Calculated properties

ordered GeSb$_2$S$_{0.5}$Te$_{3.5}$ in Pm, No. 6, two-dimensional (2D) nanosheet, 2 layers by DFT-PBEsol (remark: doubtful) → WF 5.38 eV
BaZn$_3$Ga$_4$ in P4/mmm, No. 123, Ge$_{Ga}$, 1 in 16 by DFT-HSE06 (remark: doubtful: it includes the strain energy of another functional's geometry) → substitutional energy 0.10 eV
Zr$_4$Ag in I4/mmm, No. 139, (101) face, 9.4 Å film by DFT-r2SCAN (remark: doubtful: it includes the strain energy of another functional's geometry) → surface energy γ 1.80 J/m²
Ti$_2$Mo$_2$Ru in I4/mmm, No. 139 by DFT-r2SCAN → mean density of states in a window of roughly ±0.2 eV centred on E$_F$ 0.474 states/eV per atom